formula  system  theory  remark  result
MoO(C₆H₆)* dissociation into MoO* and C₆H₆* on Mo(321)  -  harmonic transition-state theory on optB88-vdW//rev-vdW-DF2  the same calculation in rev-vdW-DF2 missed its lab check on barriers; no saddle was found on the path  log10(kf/s⁻¹) at 200 °C 9.6; log10(kf/s⁻¹) at 300 °C 10.4; log10(kf/s⁻¹) at 400 °C 11.0; log10 of the reverse rate constant in s⁻¹ at 300 °C, per site at unit coverages 11.6
Cl atom elimination from NbCl₂ upon gas-phase electron capture to leave the NbCl⁻ anion  -  B2GP-PLYP-D3(BJ)//ωB97X-D3(BJ)  not checked against measurements; a ground state's spin is unsure  reaction threshold energy from thermochemistry at 0 K 4.15 eV
wurtzite Al₀.₇₅Sc₀.₂₅N containing 8.33 at.% lanthanum relative to total cations  (0001) film at -1% biaxial strain, one quasi-random Al32Sc12La4N48 cell  r²SCAN  not checked against measurements  stiffened longitudinal acoustic velocity along c 8.53 km s⁻¹
the reaction SiClI3* → SiI3* + Cl* on Si-terminated PtSi(011) (axes b < a < c)  -  optB88-vdW//rev-vdW-DF2  the same calculation in rev-vdW-DF2 missed its lab check; the path may rise further; it probably has a faster way to split; only an estimate, as no saddle converged  transition-state energy relative to the gas-phase reactant -0.77 eV
gas-phase reaction BMe2(SiH3) → BMe(SiH3) + Me  -  a collision-limit estimate on ωB97M(2)//PBE0-D3(BJ)  not checked against measurements  upper bound on log10(k∞/s⁻¹) at 200 °C -28.7; upper bound on log10(k∞/s⁻¹) at 300 °C -20.5; upper bound on log10(k∞/s⁻¹) at 400 °C -14.8
OH-terminated amorphous Al₂O₃ (7.2 OH nm⁻²)  reaction O-H* + HfCpCl3 → O-HfCl3* + CpH (HfCpCl3 = trichloro(cyclopentadienyl)hafnium), 1.11 nm² cell  r2SCAN+rVV10  not checked against measurements; one patch of a glass that a learned potential made; other bonds change too; the slab has a lower form  energy of the adsorbed products relative to the separated reactants -1.05 eV; reaction energy to the fully separated products, referenced to the separated reactants -0.59 eV; desorption energy of the gaseous by-product 0.47 eV
polar orthorhombic HfO₂ (space group Pca2_1) with 3.12% of the cations replaced by Y and 3.12% by Ta  stress-free, one quasi-random Hf30YTaO64 cell  PBEsol  not checked against measurements  bulk modulus (Voigt–Reuss–Hill average) 217 GPa; modulus of rigidity (Hill average) 112 GPa
MFM capacitor at 0 V (ferroelectric: tetragonal P4mm KNbO₃ (001), both electrodes: Pt (001))  17 cation planes thick, ending in KO, fcc Pt strained to fit the film, abrupt single-domain model, at the interface that the polarization points away from  r2SCAN+rVV10  not checked against measurements  interfacial separation (outermost film cations to first electrode plane) 2.56 Å; electrode rumpling (first atomic layer) 0.46 Å; area-normalized Bader charge of the adjacent half-electrode 1.20 e/nm²; mean Bader charge q_Bader of the film's outermost O -1.05 e; height of the film's outermost O atom relative to its last cation plane 0.34 Å